At the optB88-vdW//rev-vdW-DF2 level, CH3OH adsorbed on Ru(0001) precovered with 3.1 Me-amd per nm² (1.59 nm² cell, Me-amd: N,N'-dimethylacetamidinate) (remark: the same calculation in rev-vdW-DF2 missed its lab check on clean surfaces) shows an adsorption energy, with more negative values meaning stronger binding of -0.38 eV. According to r2SCAN, a Ga atom (bonded to 4 O; 2.55 Å from the defect) at interstitial H (charge +1; as a hydroxyl; nearest metals Ga at 2.4 Å, Ga at 2.5 Å, Ga at 2.6 Å, In at 2.8 Å and Ga at 2.8 Å) in amorphous ternary oxide containing indium and gallium in a mole ratio of 1 to 5 (remark: such values missed their lab check; a learned potential made the glass) has a ⁷¹Ga C_Q of 16.8 MHz and a η (EFG) of 0.82. According to RPBE-D3//r2SCAN+rVV10, Zr(NMe2)4 adsorbed on fluorinated bixbyite Y2O3(111), with 3.1 bridging F per nm² (adsorbed as the whole molecule, 0.52 per square nanometre) (remark: not checked against measurements) has an E_ad (negative values indicate attraction to the surface) of -2.15 eV. At the HSE06 level, the H(i)–Zn(Si) center in diamond cubic Si (space group Fd-3m) (most favourable atomic arrangement for each defect charge) shows a relaxation volume for q = -1, E_F at the VBM of 9.9 Å3, a relaxation volume ΔV_rel of the -1 charge state, Fermi energy at the conduction band edge of 12.7 Å3, a minimum dE_f/dε over defect orientations for biaxial tensile strain in the (001) plane, q = -1, E_F at the VBM of -82 meV/%, a (dE_f/dε_∥)_max over orientations, (001) biaxial strain, tension positive, q = -1, E_F = E_VBM of -64 meV/%, a dE_f/dε for uniaxial stress ∥ [110] (ε > 0 in tension, q = -1, E_F = E_VBM, min. over orientations) of -45 meV/% and an upper limit over orientations of the formation energy vs. tensile strain slope, uniaxial stress along [110], charge -1, Fermi energy at the valence band edge of -23 meV/%. According to HISS, the Hg(Al) defect in α-Al2O3 (spin-polarized, total moment 0 μB at charge state -1 and 1 μB at charge state -2) (remark: such values missed their lab check) has a full width at half maximum of the emission band at 0 K for hole capture at charge -2 of 0.70 eV. According to optB88-vdW//rev-vdW-DF2, Al(CH3)2 adsorbed on Al-terminated RuAl(100) precovered with 2.5 Me-amd per nm² (1.61 nm² cell, Me-amd: N,N'-dimethylacetamidinate) (remark: the same calculation in rev-vdW-DF2 missed its lab check on clean surfaces; the clean surface's cell may differ in width) has a change in adsorption energy relative to the clean surface (positive = weaker binding) of 0.17 eV. According to r2SCAN, the Pt(Zr) defect in monoclinic ZrO2 (spin-polarized, total moment 2 μB at charge state +2 and 1 μB at charge state +1) (remark: the same atoms are lower as another defect; one charge would lose its carrier to a band; the host also self-traps holes; from an extrapolated curve; such barriers missed their lab check, and real ones can be far lower) has a classical h⁺ capture barrier (CCD curve crossing, q_initial = +1) of 0.18 eV and a non-radiative hole-capture barrier by Marcus theory, starting from charge state +1 of 0.19 eV. According to r2SCAN + transition-state theory with a kT/h prefactor, a regular O atom near the interface of nitrided SiO2 on the polar faces of 4H-SiC (1.0 Å into the amorphous SiO2 from interface 1, the Si face, (0001), of 4H-SiC against nitrided SiO2, total charge +1, reaction: H in a bond of the channel → H on the interface's O) (remark: one path at one site in one model; not checked against measurements) has a log10 of the forward rate constant (s⁻¹) from the ZPE-corrected barrier at 125 °C of 4.9, a log10 of the forward rate constant (s⁻¹) from the ZPE-corrected barrier at 400 °C of 8.4, a log10 k_−1 (k_−1 in s⁻¹, reverse step, ZPE-corrected) at 125 °C of -4.3 and a log10 k_−1 (k_−1 in s⁻¹, reverse step, ZPE-corrected) at 400 °C of 3.0.